{"compound": "germanium (Ge)", "system": "substitutional S impurity paired with interstitial O, at the measured lattice, charge +1, spin 1/2, about C1 symmetry, nucleus: Ge with 4 Ge at 2.43 to 2.45 Å, 2.43 Å from the atom with the most spin", "method": "PBEsol on HSE06 geometries", "remark": "rough, as it's sensitive to the k-mesh; the isotropic part lacks core polarization", "isotropic component of the germanium-73 hyperfine tensor [MHz]": -7.91, "anisotropic ⁷³Ge hyperfine coupling constant b (A∥ = a + 2b) [MHz]": -1.00}
{"compound": "alpha-quartz germania", "system": "Al substitutional on Ge paired with a P substitutional on Ge, charge +1, spin 1/2, about C1 symmetry, nucleus: Ge with 4 O at 1.73 to 1.75 Å, 3.99 Å from the atom with the most spin", "method": "DD-PBE0 on HSE06 geometries", "remark": "HSE06, which gave the structure, may spread the hole too far; the isotropic part lacks core polarization", "isotropic component of the germanium-73 hyperfine tensor [MHz]": 2.08, "anisotropic ⁷³Ge hyperfine coupling constant b (A∥ = a + 2b) [MHz]": -0.10}